formula  space group  case  theory  remark  engineering tensile strain at the peak stress [%]
cubic InAs (indium arsenide)  F-43m  in tension along [210], other stresses relaxed  GGA-PBEsol  not checked against measurements  20
hexagonal Ge3N4 (germanium nitride)  P63/m  β-Si3N4-type structure, in tension along [2-1-10], other stresses relaxed  GGA-PBEsol  not checked against measurements; the crystal gives way abruptly  16.9
BeO  P63mc  wurtzite structure, in tension along [0001], other stresses relaxed  r²SCAN  not checked against measurements  10
hexagonal InN (indium nitride)  P63mc  wurtzite structure, in tension along [0001], other stresses relaxed  GGA-PBEsol  not checked against measurements  16.5
orthorhombic ZrO2 (zirconia)  Pca21  polar orthorhombic structure, axes b < c < a, in tension along [001], other stresses relaxed  RPBE  not checked against measurements; the functionals may not fail in the same way; the crystal gives way abruptly  4.4
cubic RhAl (rhodium aluminide)  Pm-3m  in tension along [111], other stresses relaxed  GGA-PBEsol  not checked against measurements; in r2SCAN an instability sets in before the peak  25
cubic HfC (hafnium carbide)  Fm-3m  in tension along [100], other stresses relaxed  GGA-PBEsol  not checked against measurements; in r2SCAN an instability sets in before the peak  20
cubic GaSb (gallium antimonide)  F-43m  in tension along [210], other stresses relaxed  GGA-PBEsol  not checked against measurements  18.9
trigonal Al3Ni2  P-3m1  D513 structure, in tension along [10-10], other stresses relaxed  GGA-PBEsol  not checked against measurements  17.5